First-principles data

| compound | system | theory | remark | mean polar displacement of Ti along a [Å] | mean polar displacement of Ti along b [Å] | mean polar displacement of Ti along c [Å] |
|---|---|---|---|---|---|---|
| Mg-doped CaTiO₃ perovskite (1 Mg replacing Ca per 8 f.u.) | stress-free, space group Pm, pseudocubic axes a ≤ b ≤ c | GGA-PBEsol | not checked against measurements; includes local shifts around the defects | 0.004 | 0.000 | 0.085 |